{"formula": "gaseous MoO(SiHCl2)Cl2", "xc": "ωB97M-V//ωB97X-D3(BJ)", "multiplicity of the electronic ground state": 2}
{"formula": "amorphous In-Zn oxide (In:Zn = 1:2)", "case": "O atom (bonded to 4 Zn; 3.15 Å from the defect) at an O vacancy (charge +2; the missing O was bonded to 5 Zn; nearest metals Zn at 2.0 Å, Zn at 2.1 Å, Zn at 2.1 Å, Zn at 2.5 Å and Zn at 2.5 Å)", "xc": "LAK on r2SCAN geometries", "remark": "such values missed their lab check; a learned potential made the glass; includes a lasting rearrangement of the glass", "¹⁷O QCC (C_Q) [MHz]": 2.54}
{"formula": "the aqueous cleavage of the Si-O bond of SiF3-OSiH3 (a cluster model of SiO2) by HF", "case": "4 further explicit waters, etchant at 1 mol/L, associative path", "xc": "LC-ωPBE-D3(BJ)/SMD//B3LYP-D4", "remark": "this method missed its lab check", "Gibbs free energy of the reactant complex relative to the separated reactants at 25 °C [kJ/mol]": 26.3, "free energy of intermediate 1 (adduct) at 25 °C with respect to the separated reactants [kJ/mol]": -1.4, "free energy of the second transition state (formation of the Si–O bond) relative to the isolated reactants at 25 °C [kJ/mol]": 16.6, "Gibbs free energy change from the separated reactants to the second intermediate, an adduct, at 25 °C [kJ/mol]": 8.5, "G(INT3, adduct) − G(separated reactants) at 25 °C [kJ/mol]": -4.1, "free energy of the Si–O bond-breaking transition state TS4 relative to the isolated reactants at 25 °C [kJ/mol]": 23.7}
{"formula": "gas-phase oxidative addition WCp2 + PH3 → WH(PH2)Cp2", "xc": "ωB97X-D3(BJ)", "entropy change of the reaction at 298 K and 1 bar [J/(mol K)]": -164.7, "reaction zero-point energy change ΔE_ZPE [kJ/mol]": 17.3}
{"formula": "a-In–Ga–Zn–O with cation ratio In:Ga:Zn = 3:2:1", "case": "O atom (bonded to 3 In and 1 Ga at 2.08 to 2.24 Å), defect-free, quenched sample 8", "xc": "HSE06 on r2SCAN geometries", "remark": "such values missed their lab check; a learned potential made the glass; the sign means little, as η is near 1", "¹⁷O QCC (C_Q) [MHz]": -2.61}
{"formula": "HfZrO4", "sg": "Pc", "case": "interstitial N, net spin 0 μB at charge +5 and 1 μB at charge +4, in a metastable form at charge +5", "xc": "HISS", "remark": "a lower electronic state was found; one charge is never the lowest (negative U); an unsure charge correction; a lower structure may be missing; such values missed their lab check", "spectral width of the emission at T = 0 K (e⁻ capture, initial q = +5) [eV]": 0.53}
{"formula": "clean monoclinic HfO2(001) surface", "case": "F atom (bonded to 2 Hf of the surface) of reacted F2 (split into 2 × F (on Hf)), coverage 0.95 per nm²", "xc": "PBEsol ΔSCF on r2SCAN+rVV10 geometries", "remark": "its lab check passed, but had no case like this; the surface is metastable, as it has a lower form; other products may be lower", "binding energy Eb of the fluorine 1s level with respect to the vacuum level of the surface without adsorbates (calibrated to one measured line) [eV]": 691.05}
{"formula": "threefold-coordinated Ge (three Ge neighbours) with added OH, close to the interface of HfO2 on Ge(001)", "case": "0.6 Å into the Ge from interface 2, the lower (001) face of Ge against HfO2", "xc": "HSE06", "remark": "one site in one model; the site was built around H, so may be tight; a lower structure may be missing; the passivant also bonds to other atoms; a nearby site is lower; a lower state of another sort isn't counted; its depth differs with its charge; not checked against measurements", "binding energy (positive if bound) relative to a free OH radical, charge 0 before and after [eV]": 4.22, "binding energy (bound if positive) w.r.t. the free OH radical, p-type limit with EF at the VBM of Ge [eV]": 4.19, "OH binding energy vs. the free radical, positive when bound, EF at Ge mid-gap [eV]": 3.85, "E_bind (gas-phase OH radical reference, >0 = bound), EF = E_CBM of Ge [eV]": 3.52}
{"formula": "monoclinic (P21/c) HfO2 with Al on 3.12% of cation sites and H on 1.56% of anion sites", "case": "stress-free, one quasi-random Hf31AlO63H cell", "xc": "HSE06 on r2SCAN+rVV10 geometries", "remark": "not checked against measurements", "E − E_Pca2_1 [meV per formula unit]": -66.7}
{"formula": "ZrSi2", "sg": "Cmcm", "case": "Cr_i", "xc": "RPBE on r2SCAN geometries", "remark": "not checked against measurements", "solution energy of Cr relative to bulk Cr [eV]": 0.41}
{"formula": "amorphous InZnO_x (In/Zn = 2/1)", "case": "Zn atom (bonded to 4 O; 3.95 Å from the defect) at an O vacancy holding two H (charge +2; as one H on metal and a hydroxyl; the missing O was bonded to 2 In and 2 Zn; nearest metals Zn at 2.2 Å, In at 2.2 Å, Zn at 2.3 Å, In at 2.6 Å and In at 2.9 Å)", "xc": "HSE06 on r2SCAN geometries", "remark": "such values missed their lab check; a learned potential made the glass; includes a lasting rearrangement of the glass", "⁶⁷Zn C_Q [MHz]": 19.5}
{"formula": "reaction Si2H6* → 2 SiH3* on Co/Si-terminated CoSi(100) precovered with 3.2 Me-amd per nm²", "case": "1.56 nm² cell, Me-amd: N,N'-dimethylacetamidinate", "xc": "harmonic transition-state theory on RPBE//rev-vdW-DF2", "remark": "it may split as it lands; the layer has a lower arrangement that the search missed; the saddle has no imaginary mode on a rigid slab; the reactant is unbound in this method, so this means little", "base-10 logarithm of the forward reaction rate constant in s⁻¹ at 200 °C": 8.4, "base-10 logarithm of the forward reaction rate constant in s⁻¹ at 300 °C": 9.2, "base-10 logarithm of the forward reaction rate constant in s⁻¹ at 400 °C": 9.7}
{"formula": "monoclinic P21/c ZrO2 co-doped with Ba (6.25%) and Mo (6.25%) on the cation sublattice", "case": "stress-free, one quasi-random Zr28Ba2Mo2O64 cell", "xc": "PBEsol", "remark": "not checked against measurements; the monoclinic phase is strongly distorted", "calculated band gap (counting any defect levels) [eV]": 2.04}
{"formula": "amorphous HfO2 on amorphous InGaZn4O7", "case": "Zn atom (bonded to 4 O at 1.91 to 2.07 Å; 2.3 Å from the defect's centre; 1.5 Å into the amorphous HfO2 from the interface) at an O vacancy (charge +2; 3.1 Å into the amorphous HfO2 from the interface) in a stack", "xc": "HSE06 ΔSCF", "remark": "atoms' shifts narrowly missed their lab check; one small model of the interface; includes a wider rearrangement of the stack; includes this model's interface dipole", "Zn 2p binding energy shift relative to the average inside the defect-free amorphous InGaZn4O7 [eV]": 0.26}
{"formula": "adsorbate-free Cu (111) facet", "case": "Sn atom (bonded to 4 F) of intact adsorbed SnF4, coverage 1.14 per nm²", "xc": "RPBE ΔSCF on r2SCAN+rVV10 geometries", "remark": "not checked against measurements; partly dissociated, with a bond stretched by over 18%", "shift in Sn 3d5/2 core ionisation energy (binding energy plus adsorbate-free surface work function) relative to tin attached to 4 F in SnF4 gas [eV]": -4.61}
{"formula": "Si-doped layered hexagonal Al0.75Sc0.25N with charge-compensating cation vacancies (Si on 6.25%, vacancies on 2.08% of cation sites), layers held flat", "case": "clamped to the wurtzite phase's (0001) plane at +1% biaxial strain, one quasi-random Al32Sc12Si3N48 cell", "xc": "r2SCAN+rVV10", "effective coordination of N atoms": 3.6, "mean bond distance of N to its bonded neighbours [Å]": 1.893}
{"formula": "α-Ge", "case": "Mn_i, at the measured lattice, charge +1, spin 2, about C3v symmetry, nucleus: Ge with 4 Ge at 2.45 to 2.51 Å and 1 Mn at 2.86 Å, 2.86 Å from the atom with the most spin, mean of 3 alike", "xc": "PBEsol on HSE06 geometries", "spin density integrated over the atom's Voronoi cell [electrons]": 0.034}
{"formula": "gaseous Zr(OMe)4(NCMe)", "case": "name: (acetonitrile)tetramethoxozirconium", "xc": "ωB97X-D3(BJ)", "largest ∠O–Zr–O [°]": 116}
{"formula": "reaction Hf(CH3NCH2)(N(CH3)2)3* → Hf(N(CH3)2)3* + CH3NCH2* on Si-terminated HfSi(210) (axes b < c < a)", "xc": "optB88-vdW//rev-vdW-DF2", "remark": "the same calculation in rev-vdW-DF2 missed its lab check", "forward barrier Ea,fwd, referenced to the adsorbed reactant [eV]": 0.76}
{"formula": "protolytic elimination of HI from TiFI3 + HF to form TiF2I2 in the gas phase", "xc": "transition-state theory with Eckart tunneling on PBE0-D3(BJ)//ωB97X-D3(BJ)", "remark": "the same calculation in ωB97M-V missed its lab check on rates", "log₁₀[k∞(100 °C)/(cm³ molec⁻¹ s⁻¹)]": -16.8, "log₁₀[k∞(200 °C)/(cm³ molec⁻¹ s⁻¹)]": -15.9, "log₁₀[k∞(300 °C)/(cm³ molec⁻¹ s⁻¹)]": -15.3, "log₁₀[k∞(400 °C)/(cm³ molec⁻¹ s⁻¹)]": -14.8}
{"formula": "wurtzite AlN", "sg": "P63mc", "case": "Sb on N's site, charge -1, spin 1/2, about Cs symmetry, nucleus: N with 4 Al at 1.86 to 1.93 Å, 1.93 Å from the atom with the most spin", "xc": "DD-PBE0 on HSE06 geometries", "isotropic ¹⁴N hfcc [MHz]": 26.2, "¹⁴N dipolar HFCC A_dip (A∥ = A_iso + 2A_dip) [MHz]": 1.42, "quadrupolar coupling constant CQ for nitrogen-14 [MHz]": -0.73, "spin density integrated over the atom's Voronoi cell [electrons]": 0.038}
{"formula": "diamond cubic Si", "sg": "Fd-3m", "case": "Te on Si's site next to interstitial O, charge +1, spin 1/2, about Cs symmetry, nucleus: Si with 3 Si at 2.32 to 2.35 Å and 1 Te at 2.68 Å, with the most spin, mean of 2 alike", "xc": "r2SCAN on HSE06 geometries", "remark": "probably depends on the cell's size; the isotropic part lacks core polarization", "A_iso(²⁹Si) [MHz]": -37.1, "anisotropic ²⁹Si hyperfine constant b (A∥ = a + 2b) [MHz]": -14.0}
{"formula": "cluster of 6 rhodium atoms on the (101) face of α-cristobalite SiO2 bearing 4.9 NH2 groups per square nanometer", "case": "lowest form found, unreacted with the surface", "xc": "r2SCAN+rVV10", "remark": "this method missed its lab check; may include a change of the surface itself; includes a change of depth between the clusters; rests on an intact structure that is metastable against reacting with the surface; the surface is metastable, as it has a lower form", "ΔE of fission into supported clusters of size 4 and 2 [eV]": 2.28}
{"formula": "LiF(100) slab", "case": "ligand transfer F* + HCOOH → HCOO* + HF, which hands HCOO to a top Li atom (originally bonded to 5 F), 1.18 nm² cell", "xc": "HSE06-D3(BJ)//r2SCAN+rVV10", "remark": "not checked against measurements; the ligand ends on another atom", "ΔE_rxn (separated reactants → separated products) [eV]": 0.49}
{"formula": "a-In–Ga–Zn–O with cation ratio In:Ga:Zn = 1:2:1", "case": "O atom (bonded to 2 Ga and 1 Zn; 3.63 Å from the defect) at interstitial H (charge -1; as a hydroxyl; nearest metals In at 2.5 Å, Zn at 2.6 Å, In at 2.7 Å, In at 2.7 Å and Zn at 2.8 Å)", "xc": "HSE06 on r2SCAN geometries", "remark": "such values missed their lab check; a learned potential made the glass; it may ionize in a larger cell; metals trap two of the electrons, and in HSE06 such forms are almost never as stable as charge +1; includes a lasting rearrangement of the glass", "¹⁷O QCC (C_Q) [MHz]": 5.20}
{"formula": "near-interface Si vacancy in Si4O5N2/Si(001)", "case": "3.3 Å into the Si from interface 2, at a site bonded to 4 Si", "xc": "r²SCAN", "remark": "one site in one model; one charge is only metastable; includes a wider rearrangement of the stack; the carrier is trapped on other atoms nearby; its rebonding leaves an atom further out short of a bond; not converged with the cell's size; a broken-symmetry spin state; the same calculation in HSE06 missed its lab check", "0/-1 CTL with respect to the VBM of Si [eV]": 0.85, "0/-2 CTL with respect to the VBM of Si [eV]": 0.89, "-1/-2 CTL with respect to the VBM of Si [eV]": 0.93}
{"formula": "β-Si3N4(0001) surface terminated with 6.0 NH2 and 6.0 NH per nm²", "case": "band of the antisymmetric deformation of CH3 bonded to C (mixed with the antisymmetric deformation of CH3 bonded to N; 12 modes per cell) at the reacting site after the step N-H* + Mo(NtBu)2(NMe2)2 → N-Mo(NtBu)2(NMe2)* + HNMe2, 1.5 nm² cell", "xc": "PBEsol", "remark": "not checked against measurements; the product may have lower forms; rough, from few k-points", "sum of the two in-plane components of the infrared intensity per cell [km/mol]": 61}
{"formula": "(100) surface of β-ZrF4 with one ZrF4 unit added", "case": "reaction Zr* + F* + NH3(g) → Zr(NH2)* + HF(g) at the added Zr atom (originally bonded to 6 F), 1.54 nm² cell", "xc": "r2SCAN+rVV10", "remark": "not checked against measurements", "reaction energy of the ligand's uptake [eV]": 0.76}
{"formula": "clean GaP(110)", "case": "reaction Mg (adatom) + Ga (top layer) → Mg (top layer) + Ga (adatom) (an adatom's exchange into the top layer), 1.25 nm² cell", "xc": "rev-vdW-DF2//r2SCAN+rVV10", "remark": "not checked against measurements", "reaction energy (ΔE_rxn) [eV]": -0.01}
{"formula": "near-interface Si vacancy in Si3N4/Si(001)", "case": "2.5 Å into the Si from interface 1, at a site bonded to 4 Si, Fermi level at the VBM of Si, against Si", "xc": "HSE06", "remark": "one site in one model; includes a wider rearrangement of the stack; the carrier is trapped on other atoms nearby; its rebonding leaves an atom further out short of a bond; not converged with the cell's size; not checked against measurements", "E_form(q = +1) [eV]": 2.64, "E_form(q = -1) [eV]": 3.71}
{"formula": "4H-SiC", "case": "(H_i–Ge_Si) defect complex, on the quasi-cubic site of Si, net spin 0 μB at charge +1 and 1 μB at charge 0, in a metastable form at charge +1", "xc": "r²SCAN", "remark": "a lower electronic state was found; one charge is never the lowest (negative U); one vibration describes it poorly; such barriers missed their lab check, and real ones can be far lower", "classical barrier for hole capture at charge state 0 (configuration-coordinate diagram) [eV]": 0.13}
{"formula": "cubic BAs", "sg": "F-43m", "case": "As_B, net spin 0 μB at charge +2 and 1 μB at charge +1", "xc": "HSE06", "remark": "such barriers missed their lab check, and real ones can be far lower", "classical barrier for hole capture at charge state +1 (configuration-coordinate diagram) [eV]": 2.00, "Marcus-theory energy barrier to hole capture, initial charge +1 [eV]": 1.97}